DFT results

AgCu2PS4 [I-42m], (101) surface, ending in half a plane of Ag over S by DFT-r2SCAN → surface energy σ 0.39 J m-2
SrTiPt2Al(001) surface [I-4m2, No. 119], outermost layer a half-occupied layer of Sr, subsurface Pt by DFT-r2SCAN → surface energy σ 1.17 J m-2